Simulation summary

Formula; Symmetry; System; Functional; Remark; Result
WMoSe4; P-3m1; -1.5% uniaxial strain along [11-20]; GFN1-xTB (tight binding); -; "E_strained − E_unstrained 2.087 meV/atom; axial stress under uniaxial loading (tensile positive) -2.359 GPa"
α-Si3N4; P31c; +0.5% biaxial strain in the (0001) plane; DFT-PBE; -; "E_strained − E_unstrained 0.731 meV/atom; mean in-plane stress (negative in compression) 2.347 GPa"
GaInO₃; Cm, monoclinic; +1.5% (100) biaxial strain; DFT-PBE; -; "E_strained − E_unstrained 2.756 meV/atom; mean in-plane stress (negative in compression) 2.380 GPa"
Ga4Al2N3As3; P3m1; -3% biaxial strain in the (0001) plane; PET-MAD-S 1.6 (machine-learned potential); -; "E_strained − E_unstrained 16.70 meV/atom; mean in-plane stress (negative in compression) -5.634 GPa"
Al₃Zr₂C₄; P6₃/mmc, hexagonal; [11-20] axis strained uniaxially by -2%; MACE-MPA-0 (machine-learned potential); -; "E_strained − E_unstrained 5.596 meV/atom; axial stress under uniaxial loading (tensile positive) -7.575 GPa"
FeNa₃O₄; Pmn2₁, orthorhombic; -0.8% (001) biaxial strain; MACE-MPA-0 (machine-learned potential); -; "E_strained − E_unstrained 0.419 meV/atom; mean in-plane stress (negative in compression) -0.626 GPa"
4H-ZnS; -; ε_biax = +1.6% in the (0001) plane, all other strains zero; Stillinger-Weber (force field); -; "E_strained − E_unstrained 4.909 meV/atom; mean in-plane stress (negative in compression) 2.395 GPa"
FeRuBi₂O₆; R3, rhombohedral; [0001] axis strained uniaxially by -1.6%; DFT-PBEsol; doubtful; "E_strained − E_unstrained 0.693 meV/atom; axial stress under uniaxial loading (tensile positive) -0.988 GPa"
Pd₃Pt₃La₂; P-4m2, tetragonal; -2% (100) biaxial strain; DFT (LDA); -; "E_strained − E_unstrained 8.866 meV/atom; mean in-plane stress (negative in compression) -4.258 GPa"
14H-SiC; P3m1; +1.5% biaxial strain in the (10-10) plane; PET-OMat-S (machine-learned potential); -; "E_strained − E_unstrained 7.463 meV/atom; mean in-plane stress (negative in compression) 7.439 GPa"
SnSi₅Ge₆; P3m1, trigonal; +1.5% (0001) biaxial strain; GFN1-xTB (tight binding); -; "E_strained − E_unstrained 4.720 meV/atom; mean in-plane stress (negative in compression) 2.029 GPa"
Y2ScAlO6; P-6m2; -0.5% biaxial strain in the (0001) plane; DFT-PBEsol; -; "E_strained − E_unstrained 0.530 meV/atom; mean in-plane stress (negative in compression) -1.350 GPa"
ZnCd₂S₂Se; Imm2, orthorhombic; -0.8% (010) biaxial strain; PET-OMAD-S (machine-learned potential); -; "E_strained − E_unstrained 0.962 meV/atom; mean in-plane stress (negative in compression) -0.786 GPa"
Au₃Na₄; Cmmm, orthorhombic; +1% (001) biaxial strain; MACE-MPA-0 (machine-learned potential); -; "E_strained − E_unstrained 0.604 meV/atom; mean in-plane stress (negative in compression) 0.443 GPa"
B20 CoSi; P2₁3, cubic; -1% (001) biaxial strain; DFT-PBEsol; -; "E_strained − E_unstrained 3.111 meV/atom; mean in-plane stress (negative in compression) -4.654 GPa"
NiPd₂CoFe₂; Amm2, orthorhombic; [010] axis strained uniaxially by +1.5%; PET-OMat-S (machine-learned potential); -; "E_strained − E_unstrained 0.916 meV/atom; axial stress under uniaxial loading (tensile positive) 1.528 GPa"